DFT results

formula  symmetry  system  method  remark  result
gas-phase dissociative electron attachment e⁻ + Ta(NtBu)H → TaH⁻ + NtBu  -  -  PBE0-D3(BJ)//ωB97X-D3(BJ)  not checked against measurements; a ground state's spin is unsure; lacks the spin-orbit correction  thermochemical threshold energy at 0 K 5.26 eV
bare (0001) face of ruthenium  -  reaction Ru(EtCp)(NC4H4) → Ru(EtCp)* + NC4H4* (Ru(EtCp)(NC4H4) = (ethylcyclopentadienyl)(pyrrolyl)ruthenium), 1.01 nm² supercell  optB88-vdW//r²SCAN+rVV10  r2SCAN+rVV10 missed its lab check on barriers; a higher saddle may lie on the way; crowded by its periodic images; the adsorbed molecule has a nearly broken bond  activation barrier (from the adsorbed state) 0.73 eV
a-InGaZnO4  -  O atom (bonded to 2 In and 1 Zn; 2.64 Å from the defect) at interstitial H (charge +1; as a hydroxyl; nearest metals Zn at 2.2 Å, Ga at 2.4 Å, In at 2.7 Å, Ga at 2.8 Å and In at 2.9 Å)  r2SCAN  not checked against measurements; a learned potential made the glass; without the cell's charged background, about 0.2 eV higher per unit of positive charge; with the core hole its sign may differ  initial-state O 1s binding-energy shift (relative to its element's mean in the defect-free film) -0.36 eV; initial-state O 1s binding-energy shift (relative to the same atom without the defect) 0.04 eV
Be–Co pair (neutral atoms, isolated)  -  lowest-energy state found, separate α and β spatial orbitals  scalar-relativistic r²SCAN  -  net number of unpaired spins (0.1 Å apart) 1; net number of unpaired spins (0.125 Å apart) 1; net number of unpaired spins (0.15 Å apart) 1; net number of unpaired spins (0.2 Å apart) 1; net number of unpaired spins (0.25 Å apart) 1; net number of unpaired spins (0.3 Å apart) 1
amorphous Ga-Zn mixed oxide with a molar Ga-to-Zn ratio of 1:2  -  O atom (bonded to 1 Ga and 3 Zn; 2.87 Å from the defect) at interstitial H (charge -1; as H on metal; nearest metals Zn at 1.6 Å, Zn at 1.8 Å, Ga at 2.8 Å, Ga at 2.9 Å and Ga at 3.1 Å)  LAK on r²SCAN geometries  such values missed their lab check; a learned potential made the glass; usually not the lowest form at this charge  quadrupole coupling C_Q of ¹⁷O -2.75 MHz
hexagonal TaN  P-6m2  interstitial C diffusion, in its stable configuration C displaces N and occupies its site, in the direction of fastest diffusion, which lies in the (001) plane  r²SCAN+rVV10 + harmonic transition-state theory on rescaled r²SCAN geometries and vibrations  not checked against measurements; a lower path may have been missed; most of the impurity would be trapped at vacancies, so a measured diffusivity would be lower  log10 of the diffusivity in m²/s (100 °C) -42.3; log10 of the diffusivity in m²/s (400 °C) -26.4; log10 of the diffusivity in m²/s (800 °C) -19.1; activation energy of diffusion (Arrhenius slope at 400 °C) 2.64 eV; log10 of the diffusion prefactor D0 in m²/s (400 °C) -6.7
perovskite CaTiO3 with 2 Ga for Ti and 1 O vacancy in 8 formula units  -  lowest arrangement found, stress-free, space group Pm  r²SCAN+rVV10  not checked against measurements  effective coordination number of Ti 6; largest displacement of Ti from its ideal site 0.05 Å; mean bond length of Ga 1.913 Å; shortest bond of Ga 1.825 Å; effective coordination number of Ga 4.9; largest displacement of Ga from its ideal site 0.16 Å
MoN  Pnma  Al on Mo's site, rich limits set by the pure elements or spontaneous vacancies, ignoring other compounds  RPBE on r²SCAN geometries  not checked against measurements; the perfect host can distort, which makes this less sure  solution energy (Mo-rich, Al from bulk Al) -0.35 eV; solution energy (N-rich, Al from bulk Al) -0.79 eV
amorphous In-Ga-Zn-O (In:Ga:Zn = 1:1:4)  -  In atom (bonded to 5 O; 3.75 Å from the defect) at interstitial H (charge -1; as a hydroxyl; nearest metals Zn at 2.3 Å, In at 2.6 Å, Ga at 2.7 Å, In at 2.8 Å and Ga at 2.8 Å)  LAK on r²SCAN geometries  such values missed their lab check, which had only other elements; a learned potential made the glass; it may ionize in a larger cell; metals trap two of the electrons, and in HSE06 such forms are almost never as stable as charge +1  quadrupole coupling C_Q of ¹¹⁵In -221 MHz
orthorhombic Rh5Si3  Pbam  r²SCAN meta-GGA geometry, axes labelled b, a, c from longest to shortest  r²SCAN + spin-orbit coupling  -  ballistic conductance per area (across the (111) plane) 0.399 ×10¹⁵ S/m²
romarchite (SnO)  -  Pt interstitial defect (Pt_i), chemical potentials referenced to the elemental phases  HSE06  an unsure finite-size correction; a lower state may be missing; a hybrid suits this metal reservoir poorly; not checked against measurements  formation energy with Fermi level in mid gap 1.42 eV; most stable charge with Fermi level in mid gap 0.00 e; formation energy with Fermi level at valence band top (charge 0) 1.42 eV
α-quartz SiO2  P3_221  Fe interstitial defect (Fe_i), spin-polarized, total moment 3 μB at charge state -1 and 2 μB at charge state -2, not the lowest-energy structure but a metastable one at charge state -2  HSE06  one vibration describes it poorly; such barriers missed their lab check, and real ones can be far lower  classical capture barrier from the configuration-coordinate curves (electron capture at charge -1) 0.95 eV
Si(001)-(2×1):H  -  reaction SiHCl(g) + H* → SiH2Cl* (insertion in a surface bond) at a surface Si atom, 2.36 nm² surface cell  RPBE//r²SCAN+rVV10  not checked against measurements  adsorption energy before reaction (negative if bound) -0.11 eV; reaction energy (from the separated reactants to the product) -1.86 eV
amorphous Ga2O3  -  O atom (bonded to 3 Ga; 3.43 Å from the defect) at an O vacancy (charge +2; the missing O was bonded to 3 Ga; nearest metals Ga at 2.4 Å, Ga at 2.4 Å, Ga at 3.0 Å, Ga at 3.2 Å and Ga at 3.5 Å)  LAK on r²SCAN geometries  such values missed their lab check; a learned potential made the glass; includes a lasting rearrangement of the glass  quadrupole coupling C_Q of ¹⁷O 5.76 MHz
Ca-Nb co-doped wurtzite GaN with 33.3% Ca and 16.7% Nb on the cation sites  -  0 GPa, Ga24Ca16Nb8N48 quasirandom supercell, single configuration, one polar domain  HSE06  the same calculation in r2SCAN+rVV10 missed its lab check; uncertain, as one strain is very soft  piezoelectric constant d31 -2.8 pm/V; piezoelectric constant d15 -3.8 pm/V
the aqueous cleavage of the Ge-H bond of GeH(GeH3)2-H (a cluster model of germanium) by HF2⁻  -  2 further explicit waters, etchant at 1 mol/L, direct path with no adduct  PBE0-D3(BJ)/SMD//B3LYP-D4  this method missed its lab check; the change with temperature is unreliable; ωB97M-V's barriers for Ge and SiGe are far above those from measured etch rates  log10 of the Eyring rate per bond in s⁻¹ (80 °C, 1 mol/L of etchant) -7.9
wurtzite ZnO  P63mc  Se on O's site, charge +1, spin 1/2, about C1 symmetry, nucleus: Se with 4 Zn at 2.38 to 2.49 Å, part of the defect and with the most spin  DD-PBE0 on HSE06 geometries  -  net spin on the atom (in its Voronoi cell) 0.524 electrons
cubic GaAs  F-43m  P replacing As at the coherent twin interface with (111) twin plane, twinned by rotation, not reflection, net charge 0  PBEsol on rescaled r²SCAN geometries (VASP)  not checked against measurements  segregation energy (on the site nearest the fault plane, negative if bound) 0.006 eV; segregation energy (on the lowest site near the fault, negative if bound) -0.001 eV
interstitial H near the interface of SiO2 on Si0.75Ge0.25(001) strained to Si  -  6.8 Å into the Si0.75Ge0.25 from interface 2, bonded to 1 Ge + 1 Si at charge +1, bonded to 1 Si at charge -1  TASK  one site in one model; a metastable level in HSE06; the same calculation in HSE06 missed its lab check  transition level above valence band of Si0.75Ge0.25 (+1/0) 0.46 eV
Si₂Ge≡Si• centre near the HfO2/SiO2/Si0.75Ge0.25(001) interface, Si0.75Ge0.25 pseudomorphically strained to Si  -  d = 0.5 Å into Si0.75Ge0.25, measured from interface 1 (SiO2 on the upper (001) face of Si0.75Ge0.25)  r2SCAN  one site in one model; the same calculation in HSE06 failed its lab check on Si and SiC  transition level above valence band of Si0.75Ge0.25 (0/-1) 0.34 eV
wurtzite-type AlN doped with beryllium on 4.17% of the cation sites and oxygen on 4.17% of the anion sites  -  0 GPa, Al46Be2N46O2 quasirandom supercell, single configuration, one polar domain  r²SCAN+rVV10  not checked against measurements  elastic constant C11 393 GPa; elastic constant C12 134 GPa; elastic constant C13 105 GPa; elastic constant C33 380 GPa; elastic constant C44 120 GPa
amorphous In-Ga-Zn oxide (In:Ga:Zn = 5:1:3)  -  O atom (bonded to 3 In at 2.07 to 2.10 Å), defect-free, quenched sample 2  HSE06 on r²SCAN geometries  such values missed their lab check; a learned potential made the glass  quadrupole coupling C_Q of ¹⁷O 3.82 MHz
hexagonal Zr  P6_3/mmc  interstitial H diffusion, tunnelling ignored, direction of most rapid transport, little anisotropy, exposed to 1 bar of H2 gas, dilute limit assumed, formation of compounds disregarded  RPBE + harmonic transition-state theory on rescaled r²SCAN geometries and vibrations  the same calculation in r2SCAN missed its lab check on activation energies; beyond the dilute limit, so only a formal value  log10 of the permeability in atoms/(m s) (100 °C) 17.8; log10 of the permeability in atoms/(m s) (400 °C) 18.6; log10 of the permeability in atoms/(m s) (800 °C) 18.9
excess Li atom in non-crystalline Zr2Al2O7  -  ensemble mean over amorphous models, lowest-energy site in each  PBEsol on r²SCAN geometries  not checked against measurements; a learned potential made the glass; charge or spin leaves the guest in some cells  transition level above valence band (+1/0) 3.27 eV
surface reaction NH2NH(ads) → NH2N(ads) + H(ads) on the Mo/N-terminated (001) plane of β-Mo2N  -  -  rev-vdW-DF2  this method missed its lab check  activation barrier from the adsorbed reactant 1.27 eV
surface reaction MoOCl(a) → MoO(a) + Cl(a) on the Si termination of hexagonal MoSi2(10-11)  -  -  harmonic transition-state theory on RPBE//rev-vdW-DF2  -  log10 of the forward rate constant in s⁻¹ (200 °C) 3.8; log10 of the forward rate constant in s⁻¹ (300 °C) 5.4; log10 of the forward rate constant in s⁻¹ (400 °C) 6.5; log10 of the backward rate constant in s⁻¹ (300 °C, per site at unit coverages) 8.2
nonpolar o-phase (Pbcn) Hf0.5Zr0.5O2 (001) film with 8 layers of metal ions and vacuum on both sides  -  hkl relative to a 5.0 Å × 5.7 Å × 5.2 Å cell, alternating Hf and Zr cation planes, unpassivated  r²SCAN+rVV10  not checked against measurements; the k-mesh can miss a band edge  electron affinity (from the bulk band edge, mean of both faces) 2.40 eV
gas-phase DEA channel InH(NH3) + e⁻ → In(NH3)⁻ (as loosely bound fragments) + H  -  -  ωB97M-V//ωB97X-D3(BJ)  not checked against measurements  thermochemical threshold energy at 0 K 2.48 eV
amorphous SiOCN with 11 at.% H (Si40O40N18C10H14 model)  -  one N2 molecule, at one cell's bottleneck, in a ring of 8 Si, 1 C, 2 N and 5 O atoms, centred 2.14 Å from the nearest atom of the undisturbed glass, closest contact N to H 2.38 Å, at the transition state  r²SCAN+rVV10  the glass is a bond-switching model; for the intact gas, which may also react with the glass  harmonic wavenumber of the guest with the glass held still (highest mode) 2480 cm-1; harmonic wavenumber of the guest with the glass held still (2nd highest mode) 230 cm-1; harmonic wavenumber of the guest with the glass held still (3rd highest mode) 210 cm-1; harmonic wavenumber of the guest with the glass held still (4th highest mode) 180 cm-1; harmonic wavenumber of the guest with the glass held still (5th highest mode) 150 cm-1
Mg-V co-doped wurtzite AlN with 16.7% Mg and 8.33% V on the cation sites  -  0 GPa, Al36Mg8V4N48 quasirandom supercell, single configuration, one polar domain  HSE06  not checked against measurements  elastic constant C11 345 GPa; elastic constant C12 133 GPa; elastic constant C13 111 GPa; elastic constant C33 299 GPa; elastic constant C44 104 GPa
O interstitial in an amorphous In-Zn mixed oxide (In:Zn = 1:3 by moles of metal)  -  at a site where it rests at charge 0 as a peroxide ion, with O bonded to Zn at 2.06 Å, Zn at 2.06 Å, In at 2.40 Å, and O bonded to Zn at 1.96 Å, Zn at 2.16 Å, Zn at 2.24 Å  DD-PBE0  a learned potential made the glass; not checked against measurements, and a related check on crystals missed; a single hole may be bound too weakly; one site in one model; includes a lasting rearrangement of the glass; a lower form of another sort isn't counted  transition level below conduction band (-1/-2) 1.99 eV; transition level above valence band (-1/-2) 0.86 eV
H/4H-SiC(0001) (one H on every first-layer Si)  -  aniline adsorbed, 0.98 nm² supercell  ωB97M-V//r²SCAN+rVV10  not checked against measurements; on the hexagonally stacked one of this polytype's two terraces  molecular adsorption energy (negative if bound) -0.57 eV